Crystal; Symmetry; System; Functional; Remark; Result
Co2 Ni1 P2 Rh1; P6̄2m, no. 189; -; PBE; -; mean atomic volume 11.7 Å³ per atom
PtS2; -; sheet, +1% biaxial strain in its plane; r2SCAN; -; ionisation energy 6.63 eV
CaCdZn10; P6/mmm; +2.4% uniaxial strain along [11-20]; PBE; -; "mean density of states in a window of roughly ±0.4 eV centred on E_F 0.358 states/eV per atom; uniaxial stress σ (positive in tension) 0.116 GPa"
Cu1 Ir1; P6̄m2, no. 187; (0001) in-plane biaxial strain of +1.5%; PBEsol; -; mean atomic volume 13.3 Å³ per atom
Al2 Ga1 In1 Se6; Cm, no. 8; (001) in-plane biaxial strain of -1.2%; LDA; -; mean atomic volume 25.9 Å³ per atom
B2 Co2 Mn1 Ni1; Cm, no. 8; -; PET-OMat-S (machine-learned potential); -; "modulus of rigidity (Hill average) 108.4 GPa; modulus of elasticity (Hill average) 279.7 GPa; Poisson's ratio (Voigt–Reuss–Hill average) 0.290; polycrystalline longitudinal elastic wave velocity v_l 6.810 km/s; transverse acoustic velocity v_T in polycrystalline form 3.706 km/s; Θ_D (elastic) 594.5 K"
W7Mo; P-4m2; +3% uniaxial strain along [110]; PBEsol; -; mean atomic volume 16.1 Å³ per atom
Ba3 Nb2 O9 Sn1; Cmmm, no. 65; -; PBEsol; -; mean density of states in a window of roughly ±0.4 eV centred on E_F 0.243 states/eV per atom
WMoS3Se; P3m1; -; LDA; -; enthalpy of formation -0.95 eV atom⁻¹
S2 Se2 Ta1 W1; P3m1, no. 156; -; optB88-vdW; -; mean density of states in a window of roughly ±0.2 eV centred on E_F 0.438 states/eV per atom
Sr2VSnS6; P-3m1; at 6 GPa; PBEsol; -; "mean density of states in a window of roughly ±0.2 eV centred on E_F 0.302 states/eV per atom; spin polarization near the Fermi level 83.43 %; max. atomic spin moment m_s 0.998 Bohr magnetons"
Co1 Ni1 Si6 Ti1; P3m1, no. 156; -1% uniaxial deformation along [11̄00]; AM05; doubtful: the average over energy may be far from the value at the Fermi level itself, and can even change the other way; mean density of states in a window of roughly ±0.2 eV centred on E_F 0.247 states/eV per atom
Al2 Ga3 In1 N6; Cm, no. 8; (001) in-plane biaxial strain of +1%; PBEsol; doubtful; hole eff. mass (directional harmonic avg.) 0.586 m_e
Ge1 Sn1 Te2; P4/mmm, no. 123; under biaxial strain of +2% in the (100) plane, other dimensions fixed; PBEsol; -; lowest q = 0 optical phonon frequency ν_opt (minus sign if imaginary) -102.5 cm^-1
Pb2 S1 Se5 Sn4; Cm, no. 8; -0.5% uniaxial deformation along [001]; MACE-MPA-0 (machine-learned potential); -; mean atomic volume 28.1 Å³ per atom
PtPdNi2; Pmmm; -; PET-OMat-S (machine-learned potential); -; enthalpy of formation -0.04 eV atom⁻¹